DFT results

| compound | space group | case | method | remark | result | experiment |
|---|---|---|---|---|---|---|
| RbLaCl4 | R-3m | - | DFT (PBE) | - | Voigt–Reuss–Hill shear modulus 9.66 GPa; E_VRH 25.19 GPa; c11 37.47 GPa; c12 20.04 GPa; c13 13.91 GPa | - |
| ordered In₀.₅Ga₀.₅S | P3m1, No. 156 | atomically thin sheet, 3 layers | DFT-LDA | - | calculated band gap E_g 1.11 eV | - |
| Al2 N1 P1 | R3m, No. 160 | point defect V_Al (q = 0) (4-fold site), 28-atom cell, from the pure elements | DFT (PBE) | doubtful: it includes the strain energy of another functional's geometry | formation energy E_f 1.22 eV | - |
| NaCl-type LaSb(110) surface | - | 9.1 Å film | MACE-MPA-0 (machine-learned potential) | - | surface energy per unit area 0.90 J/m^2 | - |
| In1 N3 Y2 | I4/mmm, No. 139 | - | DFT (PBEsol) | - | a 3.406 Å; length of lattice vector c 14.29 Å | - |
| ordered Mo₀.₅W₀.₅STe | P3m1, No. 156 | point defect V_Te (q = 0) (next to 3 Mo), 24-atom cell, from the pure elements | MACE-MPA-0+D3(BJ) (machine-learned potential) | - | formation energy E_f 1.89 eV | - |
| Al1 Ga2 O6 Sc1 | Cm, No. 8 | - | SevenNet-l3i5 (machine-learned potential) | - | polycrystalline transverse sound velocity 3.906 km s⁻¹; θ_D from the mean sound velocity 581.9 K | - |
| ordered LiCl₀.₇₅Br₀.₂₅ | R-3m, No. 166 | point defect V_Li (q = 0) (next to 6 Cl), 32-atom cell | DFT (PBEsol) | doubtful: the moment doesn't fit the electron count, so bands are partly filled on this k-mesh | M_tot per cell 0.576 Bohr magnetons; largest atomic spin magnetic moment 0.109 Bohr magnetons | - |
| Sb2 Te3 | R-3m, No. 166 | atomically thin sheet, 3 layers | HSE06 hybrid DFT | - | calculated band gap E_g 0.44 eV | bulk Sb2 Te3 (rhombohedral, R-3m): band gap 0.3 eV |
| Ag1 Al3 | Cmmm, No. 65 | point defect V_Al (q = 0) (next to 2 Ag and 10 Al), 32-atom cell | SCAN | - | average DOS within approximately ±0.4 eV of the Fermi level 0.352 states/eV per atom | - |
| w-BN | - | point defect C_N, 4.17% C | WC | doubtful | M_tot per cell 0.325 Bohr magnetons; largest atomic spin magnetic moment 0.042 Bohr magnetons | - |
| ordered Zr₀.₂₅Ti₀.₇₅Si₂ | Cm, No. 8 | point defect V_Si (q = 0) (site 4 of 6), 24-atom cell | DFT (PBEsol) | - | average DOS within approximately ±0.4 eV of the Fermi level 0.337 states/eV per atom | - |
| 211 MAX phase Nb₂AlC | - | point defect Hᵢ (q = 0), 32-atom cell, from the pure elements | DFT (PBE) | - | formation energy E_f 0.16 eV | - |
| Co1 Mn1 P1(010) surface | Pnma, No. 62 | 3.4 Å film | SevenNet-l3i5 (machine-learned potential) | - | surface energy per unit area 2.03 J/m^2 | - |
| Ba1 Mn2 Sb2 | I4/mmm, No. 139 | - | DFT (PBEsol) | not the ground state | magnetic moment per atom 1.39 Bohr magnetons per atom | - |
| Nb1 O5 V1(010) surface | Cm, No. 8 | 3.7 Å film | r²SCAN+rVV10 | - | EA 4.53 eV | - |